We ran HSE06+D3 on CFN in I4mm (at 4 GPa) and found that its lowest Γ-point phonon frequency excluding acoustic modes (imaginary reported as negative) is 201.1 1/cm. We ran GGA-PBEsol on Li2Ta2SeTe3 in P3m1 and found that its volume is 20.8 Å^3/atom.